Q: What does DFT (PBEsol) give for the band of the O-H stretch of weakly hydrogen-bonded OH bonded to Si (2 modes per cell) at the reacting site after the step O-H* + HfCl4 → O-HfCl3* + HCl on low-cristobalite SiO2(101) (single-silanol coverage: 4.9 nm⁻²) (simulation cell of 1.6 nm²) (remark: not checked against measurements; the product may have lower forms)?
A: The infrared intensity I⊥ (per cell, field perpendicular to the surface plane) is 140 km/mol.